According to r2SCAN meta-GGA, La4PtCu3 (Pmm2) has an average Bader charge of La of 1.25 e, an average Bader charge of Pt of -1.74 e and an average Bader charge of Cu of -1.08 e.
According to r2SCAN meta-GGA, Ba6AgGa2 (Immm) has an average Bader charge of Ba of 0.85 e, an average Bader charge of Ag of -1.62 e and an average Bader charge of Ga of -1.59 e.
At the r2SCAN meta-GGA level, Hf2 In3 N3 Zr4 (C2/c) shows an average Bader charge of Hf of 1.50 e, an average Bader charge of Zr of 1.46 e, an average Bader charge of In of -0.95 e and an average Bader charge of N of -2.00 e.
At the r2SCAN meta-GGA level, Na2SrMg(PO4)2 (P21/c) shows an average Bader charge of Na of 0.89 e, an average Bader charge of Sr of 1.68 e, an average Bader charge of Mg of 1.79 e, an average Bader charge of P of 3.87 e and an average Bader charge of O of -1.63 e.
According to r2SCAN meta-GGA, Ca3USc2P6 (C2/m) has an average Bader charge of Ca of 1.44 e, an average Bader charge of U of 1.82 e, an average Bader charge of Sc of 1.74 e and an average Bader charge of P of -1.60 e.
At the r²SCAN+rVV10 level, Ce1 Pd3 Rb2 S6 (Fmmm) shows an average Bader charge of Rb of 0.84 e, an average Bader charge of Ce of 1.90 e, an average Bader charge of Pd of 0.28 e and an average Bader charge of S of -0.74 e.
According to r2SCAN meta-GGA, Sc2Al (I4/mmm) has an average Bader charge of Al of -1.55 e.
At the r2SCAN meta-GGA level, Au1 Mo1 V2 (P4/nmm) shows an average Bader charge of V of 0.68 e, an average Bader charge of Mo of -0.67 e and an average Bader charge of Au of -0.68 e.
According to r2SCAN meta-GGA, Pt1 Ru2 Y5 (I4/mcm) has an average Bader charge of Y of 1.43 e, an average Bader charge of Ru of -2.15 e and an average Bader charge of Pt of -2.86 e.
According to r2SCAN meta-GGA, Mg3Ag3Ga8 (Immm) has an average Bader charge of Mg of 1.58 e, an average Bader charge of Ag of -0.51 e and an average Bader charge of Ga of -0.40 e.
At the r2SCAN meta-GGA level, Cs1 O12 P4 Tb1 (P21) shows an average Bader charge of Cs of 0.93 e, an average Bader charge of Tb of 2.40 e, an average Bader charge of P of 3.87 e and an average Bader charge of O of -1.57 e.
According to r2SCAN meta-GGA, As2 Ba1 Pd4 Sb1 (P4/mmm) has an average Bader charge of Ba of 1.30 e, an average Bader charge of Pd of -0.27 e, an average Bader charge of Sb of 0.51 e and an average Bader charge of As of -0.37 e.